Formula; Symmetry; Case; Method; Remark; Result
BaTi2F10; C2/c; -; DFT (r2SCAN); -; highest infrared-active longitudinal optical mode frequency 740 cm⁻¹
LaYS₂F₂; No. 99; -; r2SCAN + SOC; -; Seebeck coefficient S of the undoped material at 900 K -549 μV/K
Rb₄AuICl₂; No. 10; -; DFT (r2SCAN); -; "hole polaron binding energy (Fröhlich model) 141 meV; electron Fröhlich polaron binding energy 69 meV"
ZrNb₃C₄; No. 166; -; DFT (r2SCAN); -; "ħω_p,a 5.7 eV; ħω_p,c 5.4 eV"
Cs₄FeO₃; No. 2; -; r2SCAN+U+rVV10; -; "F_vib(50 K) 29 meV/atom; F_vib(100 K) 22 meV/atom; F_vib(200 K) -5 meV/atom; F_vib(298 K) -42 meV/atom; F_vib(600 K) -198 meV/atom; F_vib(1000 K) -464 meV/atom"
Cu₃AsSe₂S₂; No. 5; -; DFT (r2SCAN); may be too low, without LO-TO splitting; phonon cut-off frequency ν_max 310 cm⁻¹
TaVF6; R-3m; -; hybrid DFT (HSE06); -; "ε_inf 2.28; refractive index (RI) 1.51; optical birefringence 0.008; sub-gap reflectivity R 0.041; electronic contribution to the polarizability 9.39 Å³ per formula unit"
Cu2Ga2Te3S; C2; holes; r2SCAN + SOC; The undoped crystal's own electrons and holes change the coefficient by 10 μV/K or more up to 10¹⁸ per cm³ at 900 K, and the second set's often at heavier doping and lower temperature too. Those values hang on the gap, and on giving electrons and holes the same relaxation time. r2SCAN usually makes a gap too narrow. HSE06 gives these bands a gap of 1.36 eV; "thermopower at 600 K for a doping level of 1e+18 cm⁻³ 564 μV/K; thermopower at 600 K for a doping level of 1e+19 cm⁻³ 370 μV/K; thermopower at 600 K for a doping level of 1e+20 cm⁻³ 197 μV/K; thermopower at 600 K for a doping level of 1e+21 cm⁻³ 89 μV/K"